Sn3MgO4, isolated sheet, ε_biax = +0.75% in plane by PBEsol (remark: doubtful) -> shortest distance from Sn to its first shell of neighbours 2.192 Å
Pb4SnTe5 [C2/m] by PBEsol -> shortest distance from Sn to its first shell of neighbours 3.158 Å, longest distance from Sn to its first shell of neighbours 3.159 Å
SnSiO4 [C2] by PBE -> shortest distance from Sn to its first shell of neighbours 1.951 Å, longest distance from Sn to its first shell of neighbours 1.979 Å
Cu6Sn5 [C2/c] by PBEsol -> shortest distance from Sn to its first shell of neighbours 2.623 Å, longest distance from Sn to its first shell of neighbours 2.847 Å
Zn2Sn3O8 [C2/m] by PBEsol -> shortest distance from Sn to its first shell of neighbours 2.036 Å, longest distance from Sn to its first shell of neighbours 2.131 Å
Si6Ge5Sn [Cm] by PBE -> shortest distance from Sn to its first shell of neighbours 2.549 Å, longest distance from Sn to its first shell of neighbours 2.643 Å
Sr2PbSnO6 [C2/m] by PBE -> shortest distance from Sn to its first shell of neighbours 2.091 Å, longest distance from Sn to its first shell of neighbours 2.104 Å
La2MnSnO6 [C2/m] by PBEsol -> shortest distance from Sn to its first shell of neighbours 2.065 Å, longest distance from Sn to its first shell of neighbours 2.084 Å